crystal & system & functional & remark & vertical optical emission energy, conduction band to defect, charge +3 before capture [eV] \\
\hline
monoclinic HfO$_{2}$ & technetium atom occupying a hafnium lattice site, net spin 0 μB at charge +3 and 1 μB at charge +2 & r²SCAN & such energies were too low in their lab check & 3.79 \\